First-principles data

Crystal	Space group	System	Theory	Remark	Result
Al3 B1 Ga2 N6	P3m1, no. 156	-	PET-OMAD-S (machine-learned potential)	without LO-TO splitting	top optical phonon 1119 cm-1
N2 Sn1 Zn1	R3m, no. 160	-	AM05	without LO-TO splitting	top optical phonon 621 cm-1
Cs2NaI3	P-3m1	-	PBE	-	bulk modulus 10 GPa
B1 In1 N4 Sc2	Cm, no. 8	-	PBEsol	-	density 4.570 g/cm³; mean distance to the nearest neighbour 1.832 Å; lattice constant a 11.40 Å; lattice constant b 3.433 Å; lattice constant c 5.737 Å; β of the conventional cell 118.5 °
Mg2 O3 Zn1	P-3m1, no. 164	-	PBE+D3(BJ)	-	calculated band gap 3.42 eV
CoAl7	P2/m	+1.5% biaxial strain in the (001) plane	PET-OMAD-S (machine-learned potential)	-	volume 15.0 Å³/atom
Ge1 O2 Si1 Sr6	Pmma, no. 51	-	SevenNet-0 (machine-learned potential)	-	volume 26.3 Å³/atom
Li1 Pd2 Sn1	Fm-3m, no. 225	-	PBEsol	-	energy of formation -0.67 eV/atom
Al8 Cu1 Mo2 Ru1	Pmm2, no. 25	+1% biaxial strain in the (001) plane	r2SCAN	-	longest distance from Ru to its first shell of neighbours 2.809 Å; strain normal to the (001) plane -0.406 %
Ge2 Ir1 Ni1	Pmn21, no. 31	-2% biaxial strain in the (001) plane	PBEsol	-	lattice constant a 3.511 Å; lattice constant b 5.225 Å; lattice constant c 6.187 Å; density 11.59 g/cm³; mean distance to the nearest neighbour 2.396 Å; shortest distance from Ge to its first shell of neighbours 2.391 Å
Mg1 O4 Sn3	I4mm, no. 107	-	PBE0@PBE	-	calculated smallest direct gap 3.413 eV
Li8 O6 Zr1	R-3, no. 148	-	PBE	-	volume 9.1 Å³/atom